DFT results

c-BAs, C$_{\mathrm{As}}$ center, q = -1
functional: r2SCAN
distance of the carbon atom from its nominal lattice position: 0.00 angstrom